Computed values

Q: What does r2SCAN give for intermetallic ZrNb$_2$Tc$_3$ in No. 123?
A: The L* value is 83, the CIE a* is 0.00, the color parameter b* is 3 and the C* is 3.

Q: What does r2SCAN give for intermetallic Pt$_2$Ag$_2$Au$_3$ in No. 12?
A: The Fermi-level density of states is 0.37 per eV per atom.